{"compound": "(110) wurtz-stannite Li2CdSiS4 surface", "method": "DFT-r2SCAN", "γ_surf [J m⁻²]": 0.34}
{"compound": "(001) monoclinic Ba2 Cu5 Si2 surface", "space_group": "C2/m", "method": "DFT-r2SCAN", "γ_surf [J m⁻²]": 0.67}